Computed values

Within MACE-MPA-0 (machine-learned potential), CuRbCs4O2S (space group P4/mmm) is found to have a Hill-averaged shear modulus GH of 7.95 GPa, an isotropic Young's modulus in the Voigt–Reuss–Hill (VRH) scheme of 21.28 GPa, an elastic constant C11 of 40.21 GPa, an elastic constant C12 of 11.31 GPa, an elastic constant C13 of 11.57 GPa and an elastic constant C33 of 48.47 GPa.
Within PET-OMAD-S (machine-learned potential), Cu4PtSr (space group P-6m2) is found to have a Hill-averaged shear modulus GH of 43.95 GPa, an isotropic Young's modulus in the Voigt–Reuss–Hill (VRH) scheme of 115.8 GPa, an elastic constant C11 of 146.3 GPa, an elastic constant C12 of 74.27 GPa, an elastic constant C13 of 79.54 GPa and an elastic constant C33 of 205.7 GPa.